We ran r²SCAN on Hf2TaSn (Ama2) and found that its mean distance from Ta to its 14 nearest neighbours is 3.172 Å. When K<sub>2</sub>TaRuO<sub>6</sub> (Fm-3m) is calculated with TPSS (remark: doubtful: the cells may be in different spin or electronic states, so their differences needn't come from the stated change), the formation energy is -1.91 eV per atom. When Cu<sub>2</sub>GeS<sub>2</sub>Se (Imm2) is calculated with DFT-LDA, the density of states within about 0.2 eV of the Fermi level is 0.053 states/eV per atom. When HfMoGa (P4/nmm) is calculated with DFT-LDA, the density of states within about 0.4 eV of the Fermi level is 0.447 states/eV per atom. We ran HSE on Zr2Ir3Cd2 (R-3m) and found that its lowest optical phonon at the zone centre (negative if imaginary) is 75.88 cm⁻¹. We ran DFT-LDA on ordered Ge<sub>0.625</sub>Si<sub>0.375</sub> (Cm) (+2% equibiaxial strain in (010), other strain components zero) and found that its calculated smallest direct gap is 0.424 eV. We ran HSE on RuCo<sub>2</sub>Ni<sub>2</sub> (C2/m) (remark: doubtful: the cell isn't fully relaxed) and found that its volume is 12.4 Å³ per atom. When SnC (P3m1) is calculated with r²SCAN, the lowest optical phonon at the zone centre (negative if imaginary) is 37.81 cm⁻¹.